| Formula | System | Theory | Remark | Zero-point energy correction to the activation barrier, relative to the adsorbed state [eV] | Zero-point energy correction to the transition-state energy, relative to the separated reactants [eV] | ZPVE correction to the adsorption energy before reaction [eV] | ZPE correction to the reaction energy (separated reactants → product) [eV] |
|---|---|---|---|---|---|---|---|
| clean amorphous HfO2 surface | etch step SOCl2(g) → Cl (on 1 Hf) + SOCl (on 1 Hf and 1 O), with the surface's O-Hf formed, and Hf-O parted (SOCl2 breaking its S-Cl bond), 1.19 nm² surface cell | r2SCAN+rVV10 | one patch of a glass that a learned potential made | -0.01 | 0.01 | 0.02 | 0.04 |